Calculated properties

With HSE06, we obtain for a (111)-oriented CaCoTe2O8 surface (Cmmm) (half a layer of CoO2 termination above O, from the bulk band edges) an electron affinity (EA) of 5.73 eV.

Calculations on a (110)-oriented Mg2Sn2As3P surface (C2) (half a layer of As termination above Mg, from the bulk band edges) with HSE06 yield an electron affinity (EA) of 3.33 eV.

With r2SCAN+rVV10, we obtain for the (01-2) surface of C16H20Cl2FeMnN6O2 (P-1) (ending in HN over half a plane of H, CH and C3H, from the bulk band edges) an electron affinity (EA) of 2.76 eV.

With HSE06, we obtain for a (100)-oriented In8As7P surface (F-43m) (half a layer of In termination above As3P, from the bulk band edges) an electron affinity (EA) of 4.36 eV.

Calculations on a (011)-oriented SrFeP2O7 surface (P2_1/c) (Sr termination above half a layer of O, Fe and O, from the bulk band edges) with HSE06 yield an electron affinity (EA) of 0.41 eV.

With HSE06, we obtain for a (101)-oriented ZrP2S6 surface (P4_2/m) (2 S termination above S, from the bulk band edges) an electron affinity (EA) of 4.30 eV.

With HSE06, we obtain for the (110) facet of lithium gallosilicate bromide sodalite (Li4Ga3Si3O12Br) (half a layer of Li2Br termination above O, from the bulk band edges) an electron affinity (EA) of 2.98 eV.

Calculations on a (11-1)-oriented MgNbF6 surface (C2/m) (half a layer of F termination above F, from the bulk band edges) with r2SCAN yield an electron affinity (EA) of 4.50 eV.

With r2SCAN+rVV10, we obtain for the (310) facet of CuSe2O5 (copper(II) diselenite) (C2/c) (Se (out of SeO2) termination above 3 O, 2 O (out of SeO2) and Cu2Se2, from the bulk band edges) an electron affinity (EA) of 4.35 eV.

Calculations on the (10-11) surface of Ba3Gd4O9 (R32) (ending in O over BaO, from the bulk band edges) with HSE06 yield an electron affinity (EA) of 0.60 eV.

Calculations on a (010)-oriented C8H10Cl2MnN4O2 surface (C2/c) (2 Cl termination above 4 H (out of C2H4N2), 2 H, 2 O (out of MnC2H2O2), MnC2H2 (out of MnC2H2O2), C2N2 (out of C2H4N2) and 2 C, from the bulk band edges) with r2SCAN+rVV10 yield an electron affinity (EA) of 4.49 eV.

With r2SCAN, we obtain for the (010) facet of NaLiCO3 (sodium lithium carbonate) (P1) (Li termination above 2 Li, from the bulk band edges) an electron affinity (EA) of 0.54 eV.

With r2SCAN+U, we obtain for a (001)-oriented Y2Co(SO4)2(TeO3)2 surface (P-1) (half a layer of Co termination above O, from the bulk band edges) an electron affinity (EA) of 2.37 eV.

Calculations on a (010)-oriented PdAuF5 surface (P-1) (half a layer of Au termination above F, from the bulk band edges) with r2SCAN yield an electron affinity (EA) of 6.30 eV.

With r2SCAN+rVV10, we obtain for the (100) surface of MgMnSe2 (P-4m2) (ending in MnSe over MgSe, from the bulk band edges) an electron affinity (EA) of 3.48 eV.

With HSE06, we obtain for a (101)-oriented Ruddlesden–Popper NaPrTiO4 surface (O termination above Pr, from the bulk band edges) (remark: 4f levels left out) an electron affinity (EA) of 1.66 eV.

Calculations on a (001)-oriented MgGa2TeSe3 surface (P1) (half a layer of Ga termination above 2 Se, from the bulk band edges) with HSE06 yield an electron affinity (EA) of 4.19 eV.

With r2SCAN+U, we obtain for a (010)-oriented AlVO3 surface (P-1) (O termination above Al, from the bulk band edges) an electron affinity (EA) of 4.48 eV.

With r2SCAN+U, we obtain for the (010) facet of NiFeO(PO4) (Pnma) (half a layer of Ni termination above O, from the bulk band edges) an electron affinity (EA) of 4.47 eV.

Calculations on a (10-10)-oriented Ba3Y2WO9 surface (P-3m1) (half a layer of O termination above BaY, from the bulk band edges) with r2SCAN yield an electron affinity (EA) of 2.98 eV.

With r2SCAN+rVV10, we obtain for the (101) surface of C12H22CaO14 (C2) (ending in H (out of HO2) over O, H, 2 H, 2 O (out of HO2) and H, from the bulk band edges) an electron affinity (EA) of 1.56 eV.

Calculations on a (010)-oriented RbY(SeO3)Cl2 surface (P-1) (O termination above Cl, from the bulk band edges) with r2SCAN yield an electron affinity (EA) of 2.25 eV.

Calculations on a (210)-oriented cubic calcium titanium oxide surface (Pm-3m) (half a layer of CaO termination above TiO2, from the bulk band edges) with r2SCAN yield an electron affinity (EA) of 3.84 eV.

With r2SCAN+rVV10, we obtain for a (100)-oriented Sm(IO3)3·2H2O surface (P-1) (half a layer of O termination above half a layer of O and O, from the bulk band edges) (remark: 4f levels left out) an electron affinity (EA) of 3.93 eV.